DFT results

Compound, Symmetry, Method, Result
Tl3InSb2Te2Se4, P3m1, r2SCAN, formation energy -0.41 eV per atom
BiScTeO6, P-31c, r2SCAN, "κL along a at 300 K (BTE, r2SCAN) 3.60 W/m-K; b-axis lattice thermal conductivity at 300 K from the Boltzmann transport equation with r2SCAN 3.60 W/m-K; lattice thermal conductivity along [001] at 300 K obtained by solving the BTE with r2SCAN force constants 3.29 W/m-K; MFP below which phonons contribute 50% of κ_lat at 300 K (r²SCAN, BTE) 13.9 nm; direction-averaged phonon thermal conductivity of the isotopically pure crystal at 300 K from the Boltzmann transport equation with r2SCAN 3.51 W/m-K; r2SCAN BTE 4ph share of heat-carrying phonon scattering at T = 300 K 10.0 %"
CuAlO2, P63/mmc, r2SCAN+U, "Γ_4ph/Γ_total of heat-carrying phonons at 300 K (r2SCAN+U, BTE) 7.1 %"
AlVO4 (aluminium vanadate), Cmcm, harmonic phonons in HSE06 (as a correction to r2SCAN's), average vibrational frequency calculated with the HSE06 hybrid functional 465 cm^-1; HSE06 zero-point energy 86.5 meV atom⁻¹; HSE06 frequency of the lowest cell-doubling zone-boundary mode (imaginary modes shown as negative) 114 cm^-1; HSE06 maximum phonon frequency ω_max 1090 cm^-1; rms vibrational amplitude of vanadium along a single axis at 0 K with the HSE06 hybrid functional 0.0352 Å; V mean force constant ⟨F⟩ from HSE06 854 N/m
Cs4CdGa12Sb6P4, R-3, r2SCAN, G 36 GPa; E-modulus 86 GPa
LiCa2SbO, P4/mmm, r2SCAN+rVV10, total magnetic moment per atom 0.00 μB per atom
Cu2CdGeTe2S2, C2, HSE06, calculated minimum direct energy gap 1.05 eV; calculated fundamental gap including spin–orbit effects 0.96 eV
AgNbO3 (silver niobate), Pmc21, r2SCAN, total magnetic moment per atom 0.00 μB per atom